Simulation summary

Ta3Te [C2/m] | r²SCAN | enthalpy of formation -0.1 eV atom⁻¹
SrLa2MnO6 [P21/c] | r2SCAN+U | enthalpy of formation -3.1 eV atom⁻¹
Hf3In2Ga [Pbcm] | r²SCAN | enthalpy of formation -0.3 eV atom⁻¹
MnFe2B [Pnma] | PBEsol | enthalpy of formation -0.2 eV atom⁻¹
ordered Ba0.4Ca0.6O [P2_1/m] | r²SCAN | enthalpy of formation -2.9 eV atom⁻¹
AlGe3N5 [P21] | r²SCAN | enthalpy of formation -0.4 eV atom⁻¹
BiSb2S5 [R-3m] | r2SCAN+rVV10 | enthalpy of formation -0.2 eV atom⁻¹
Al2ZrO5 [C2/c] | r²SCAN | enthalpy of formation -3.3 eV atom⁻¹
MgGeO3 perovskite [Pnma] | r²SCAN | enthalpy of formation -2.2 eV atom⁻¹ [experiment: MgGeO3 (phase not stated): formation enthalpy = -1208.3 kJ/mol, or -2.5046 eV/atom (298 K)]
CrNiSi2 [Pnma] | r²SCAN | enthalpy of formation -0.3 eV atom⁻¹
As7TeO20 [C2] | r²SCAN | enthalpy of formation -1.1 eV atom⁻¹
Zr5Al3C2 [Pmmn] | r²SCAN | enthalpy of formation -0.7 eV atom⁻¹
Ca2PdZrO6 [P21/c] | r²SCAN | enthalpy of formation -2.6 eV atom⁻¹
B2As [C2/m] | r2SCAN+rVV10 | enthalpy of formation -0.1 eV atom⁻¹
Zn2Al5P9 [I-4m2] | r²SCAN | enthalpy of formation -0.5 eV atom⁻¹
TaMoMn3Si [P63mc] | r²SCAN | enthalpy of formation -0.3 eV atom⁻¹
SrSn2Se5 [Cmcm] | r²SCAN | enthalpy of formation -0.8 eV atom⁻¹
LiNbCo2B8 [Amm2] | r²SCAN | enthalpy of formation -0.3 eV atom⁻¹
Sc2Zr2Ta7C9 [R-3m] | r²SCAN | enthalpy of formation -0.8 eV atom⁻¹
AlRhS3 [R3c] | r2SCAN+rVV10 | enthalpy of formation -0.9 eV atom⁻¹
NiPd7 [Fm-3m] | r²SCAN | enthalpy of formation 0.0 eV atom⁻¹
NaIn4As3 [P-3m1] | r2SCAN+rVV10 | enthalpy of formation -0.3 eV atom⁻¹
ZrPdB [Cmmm] | r²SCAN | enthalpy of formation -0.7 eV atom⁻¹
SrY3HfN5 [Immm] | r²SCAN | enthalpy of formation -1.8 eV atom⁻¹